DFT results

crystal, symmetry, functional, remark, energy above the hull (EAH) [meV/atom], theoretical density [g/cm3], total magnetization excluding 4f moments [μB per formula unit]
quadruple perovskite TmCu3Fe4O12, Im-3, r2SCAN+U, 4f levels left out, 39, 6.49, 0.00